{"compound": "Cd3ZnSe4", "space_group": "Pmc21", "method": "r²SCAN", "density [g/cm³]": 5.478, "mean distance to the nearest neighbour [Å]": 2.554, "lattice constant a [Å]": 8.528, "lattice constant b [Å]": 7.363, "lattice constant c [Å]": 6.937}
{"compound": "fluorite-type magnesium fluoride", "system": "-2% uniaxial strain along [110]", "method": "GGA-PBE", "density [g/cm³]": 3.345, "mean distance to the nearest neighbour [Å]": 2.131, "shortest distance from F to its first shell of neighbours [Å]": 2.131, "longest distance from F to its first shell of neighbours [Å]": 2.185, "mean transverse strain [%]": 0.959, "experiment": "unstrained MgF2 (sellaite, P42/mnm): density 3.15 g/cm³ (given as specific gravity)"}
{"compound": "Mg2Hg4Se3Te3", "space_group": "P3m1", "method": "GGA-PBEsol", "density [g/cm³]": 6.552, "mean distance to the nearest neighbour [Å]": 2.678, "lattice constant a [Å]": 4.451, "lattice constant c [Å]": 21.72, "mean distance from the Hg site to its 4 nearest neighbours [Å]": 2.740}
{"compound": "KYHf2O6", "space_group": "P4/mmm", "method": "GGA-PBEsol", "density [g/cm³]": 7.291, "mean distance to the nearest neighbour [Å]": 2.178, "lattice constant a [Å]": 4.028, "lattice constant c [Å]": 8.155, "mean distance from the Y site to its 12 nearest neighbours [Å]": 2.706}
{"compound": "cubic perovskite BTO", "system": "+0.8% biaxial strain in the (001) plane", "method": "GGA-PBE", "density [g/cm³]": 5.859, "mean distance to the nearest neighbour [Å]": 2.184, "shortest distance from O to its first shell of neighbours [Å]": 2.003, "longest distance from O to its first shell of neighbours [Å]": 2.031, "strain normal to the (001) plane [%]": -0.567, "experiment": "unstrained BaTiO3 (cubic perovskite, Pm-3m): density 6 g/cm³ (approximate)"}
{"compound": "Sn2SSe", "space_group": "R-3m", "method": "GGA-PBEsol", "density [g/cm³]": 5.814, "mean distance to the nearest neighbour [Å]": 2.899, "lattice constant a [Å]": 4.131, "lattice constant c [Å]": 20.20, "mean distance from the Sn site to its 6 nearest neighbours [Å]": 2.920}
{"compound": "V6PN2", "space_group": "P-31m", "system": "P-31m order with 67% unlike pairs", "method": "LDA", "density [g/cm³]": 5.934, "mean distance to the nearest neighbour [Å]": 1.990}
{"compound": "IrPd3Si4", "space_group": "Pm", "method": "GGA-PBE", "density [g/cm³]": 8.687, "mean distance to the nearest neighbour [Å]": 2.431, "lattice constant a [Å]": 5.585, "lattice constant b [Å]": 3.476, "lattice constant c [Å]": 6.143, "β of the conventional cell [°]": 90.29}
{"compound": "Ba3SrTe4", "space_group": "Pm-3m", "system": "-2% uniaxial strain along [110]", "method": "GGA-PBEsol", "density [g/cm³]": 5.215, "mean distance to the nearest neighbour [Å]": 3.421, "shortest distance from Ba to its first shell of neighbours [Å]": 3.421, "longest distance from Ba to its first shell of neighbours [Å]": 3.437, "mean transverse strain [%]": 0.628}
{"compound": "Sc4GaN5", "space_group": "I4/m", "method": "GGA-PBEsol", "density [g/cm³]": 4.888, "mean distance to the nearest neighbour [Å]": 2.201, "lattice constant a [Å]": 6.992, "lattice constant c [Å]": 4.441, "mean distance from the Ga site to its 6 nearest neighbours [Å]": 2.209}
{"compound": "K4Cd2CS2", "space_group": "P4/mmm", "method": "GGA-PBE", "density [g/cm³]": 3.037, "mean distance to the nearest neighbour [Å]": 2.888, "lattice constant a [Å]": 4.983, "lattice constant c [Å]": 10.07, "mean distance from the K site to its 5 nearest neighbours [Å]": 3.144}
{"compound": "CuZr", "space_group": "Pm-3m", "system": "+1% uniaxial strain along [110]", "method": "GGA-PBEsol", "density [g/cm³]": 7.651, "mean distance to the nearest neighbour [Å]": 2.788, "shortest distance from Zr to its first shell of neighbours [Å]": 2.788, "longest distance from Zr to its first shell of neighbours [Å]": 2.801, "mean transverse strain [%]": -0.416, "experiment": "unstrained CuZr (amorphous): density 7.404 g/cm³"}
{"compound": "SmLaRh2Ni2", "space_group": "Imm2", "method": "GGA-PBEsol", "density [g/cm³]": 10.23, "mean distance to the nearest neighbour [Å]": 2.706, "lattice constant a [Å]": 5.061, "lattice constant b [Å]": 5.384, "lattice constant c [Å]": 7.297, "mean distance from the Ni site to its 6 nearest neighbours [Å]": 2.574}
{"compound": "Ba2TiMnO6", "space_group": "P4/mmm", "method": "GGA-PBEsol", "remark": "not the ground state", "density [g/cm³]": 6.424, "mean distance to the nearest neighbour [Å]": 2.113, "lattice constant a [Å]": 3.952, "lattice constant c [Å]": 7.835, "mean distance from the Ba site to its 12 nearest neighbours [Å]": 2.787}
{"compound": "HfZr3O8", "space_group": "I-42m", "method": "GGA-PBEsol", "density [g/cm³]": 7.284, "mean distance to the nearest neighbour [Å]": 2.067, "lattice constant a [Å]": 5.060, "lattice constant c [Å]": 20.66}
{"compound": "Fe4GaAlB4", "space_group": "Cmmm", "method": "GGA-PBEsol", "density [g/cm³]": 6.748, "mean distance to the nearest neighbour [Å]": 1.995, "lattice constant a [Å]": 2.909, "lattice constant b [Å]": 10.96, "lattice constant c [Å]": 5.610, "mean distance from the Fe site to its 6 nearest neighbours [Å]": 2.128}